DFT results

Calculations on Tm$_3$Lu$_5$O$_{12}$ [R$\bar{3}$] with HSE06 yield a D$_{calc}$ of 9.32 g/cm³ and an energy relative to the most stable decomposition products of 0 meV per atom.